| Formula | System | Method | Remark | Result |
|---|---|---|---|---|
| non-crystalline In–Ga–Zn oxide with [In]:[Ga]:[Zn] = 1:4:1 | O atom (neighbours Ga at 1.80 Å (which has 4 O), Ga at 1.81 Å (4 O), Ga at 2.03 Å (6 O)), quenched structure 6, no defects, broadening of 1 eV, energy axis shifted so the ZnO peak matches experiment | r2SCAN with a full core hole | such values missed their lab check; a learned potential made the glass | O K-edge XANES onset energy at σ = 0.25 Mb 532.60 eV; center of gravity of the O K-edge absorption from 528 to 548 eV 538.87 eV; O K-edge XANES peak energy (peak 1 of 2) 535.3 eV; energy position of oxygen K-edge XANES peak 2 of 2 539.7 eV |
| amorphous In-Zn oxide (In:Zn = 1:1) | O atom (of those within 4 Å) whose 1s level changes most at an O vacancy (charge 0) | LAK with a full core hole on r2SCAN geometries | such values missed their lab check; a learned potential made the glass; some sites may ionize in a larger cell; some sites aren't minima in HSE06; some sites include a lasting rearrangement of the glass | mean O K-edge absorption onset over 25 sites (cross-section threshold 0.25 Mb, 1 eV broadening, calibrated to the measured ZnO peak) 531.41 eV; O K-edge XANES onset energy (minimum across 25 sites, 0.25 Mb cross-section criterion, 1 eV broadening, energy scale aligned with the measured ZnO peak) 530.75 eV; maximum O K-edge absorption onset over 25 sites (cross-section threshold 0.25 Mb, 1 eV broadening, calibrated to the measured ZnO peak) 532.30 eV; standard deviation (1σ) of the O K-edge absorption onset over 25 sites 0.38 eV; O K-edge absorption onset averaged over the 10 sites bonded to 2 In and 2 Zn (0.25 Mb threshold, 1 eV broadening, calibrated to the measured ZnO peak) 531.32 eV; O K-edge absorption onset averaged over the 3 sites bonded to 3 In and 1 Zn (0.25 Mb threshold, 1 eV broadening, calibrated to the measured ZnO peak) 531.64 eV |
| amorphous In-Zn oxide (In:Zn = 2:1) | O atom (neighbours In at 2.08 Å (which has 4 O), In at 2.22 Å (6 O), In at 2.25 Å (6 O), In at 2.31 Å (5 O)), defect-free, quenched sample 8, 1 eV broadening, energy scale calibrated to ZnO's measured peak | LAK with a full core hole on r2SCAN geometries | such values missed their lab check; a learned potential made the glass | O K-edge XANES onset energy at σ = 0.25 Mb 531.45 eV; center of gravity of the O K-edge absorption from 528 to 548 eV 538.35 eV; O K-edge XANES peak energy (peak 1 of 3) 533.7 eV; energy position of oxygen K-edge XANES peak 2 of 3 538.5 eV; O K-edge absorption peak energy (3rd of 3 peaks) 546.5 eV |
| a-InGaO (In:Ga = 1:5) | O atom (neighbours Ga at 1.83 Å (which has 4 O), Ga at 1.89 Å (4 O), Ga at 2.14 Å (5 O); 1.45 Å from the defect) at an O vacancy (charge +2; the missing O was bonded to 1 In and 2 Ga; nearest metals Ga at 1.7 Å, Ga at 2.3 Å, In at 2.5 Å, Ga at 3.0 Å and Ga at 3.2 Å), smeared by 1 eV, energy axis anchored to the peak position measured for ZnO | LAK with a full core hole on r2SCAN geometries | such values missed their lab check; a learned potential made the glass | O K-edge XANES onset energy at σ = 0.25 Mb 532.02 eV; center of gravity of the O K-edge absorption from 528 to 548 eV 538.66 eV; O K-edge XANES peak energy (peak 1 of 3) 533.9 eV; energy position of oxygen K-edge XANES peak 2 of 3 539.9 eV; O K-edge absorption peak energy (3rd of 3 peaks) 546.4 eV |
| a-InGaO (In:Ga = 1:2) | O atom (neighbours Ga at 1.87 Å (which has 4 O), Ga at 1.88 Å (4 O), Ga at 1.97 Å (4 O)), quenched structure 8, no defects, broadening of 1 eV, energy axis shifted so the ZnO peak matches experiment | r2SCAN with half a core hole | such values missed their lab check; a learned potential made the glass | O K-edge XANES onset energy at σ = 0.25 Mb 533.24 eV; center of gravity of the O K-edge absorption from 528 to 548 eV 538.97 eV; O K-edge XANES peak energy (peak 1 of 2) 536.5 eV; energy position of oxygen K-edge XANES peak 2 of 2 546.1 eV |
| amorphous In-Ga-Zn oxide (In:Ga:Zn = 4:1:1) | O atom (neighbours Ga at 1.86 Å (which has 5 O), Ga at 1.89 Å (5 O), In at 2.23 Å (6 O), In at 2.29 Å (6 O)), defect-free, quenched sample 1, 1 eV broadening, energy scale calibrated to ZnO's measured peak | r2SCAN with a full core hole | such values missed their lab check; a learned potential made the glass | O K-edge XANES onset energy at σ = 0.25 Mb 532.98 eV; center of gravity of the O K-edge absorption from 528 to 548 eV 538.81 eV; O K-edge XANES peak energy (peak 1 of 2) 535.0 eV; energy position of oxygen K-edge XANES peak 2 of 2 538.9 eV |
| InGaZnO4 (amorphous, quench rate = 3 K/ps) | O atom (neighbours Ga at 1.85 Å (which has 4 O), Ga at 1.88 Å (4 O), Ga at 1.89 Å (4 O)), quenched structure 5, no defects, broadening of 1 eV, energy axis shifted so the ZnO peak matches experiment | LAK with a full core hole on r2SCAN geometries | such values missed their lab check; a learned potential made the glass | O K-edge XANES onset energy at σ = 0.25 Mb 533.08 eV; center of gravity of the O K-edge absorption from 528 to 548 eV 538.83 eV; O K-edge XANES peak energy (peak 1 of 2) 534.8 eV; energy position of oxygen K-edge XANES peak 2 of 2 538.1 eV |
| a-InGaO (In:Ga = 2:1) | O atom (neighbours Ga at 1.85 Å (which has 5 O), Ga at 1.96 Å (5 O), In at 2.08 Å (5 O)), quenched structure 5, no defects, broadening of 1 eV, energy axis shifted so the ZnO peak matches experiment | LAK with a full core hole on r2SCAN geometries | such values missed their lab check; a learned potential made the glass | O K-edge XANES onset energy at σ = 0.25 Mb 532.17 eV; center of gravity of the O K-edge absorption from 528 to 548 eV 538.95 eV; O K-edge XANES peak energy (peak 1 of 2) 534.8 eV; energy position of oxygen K-edge XANES peak 2 of 2 540.4 eV |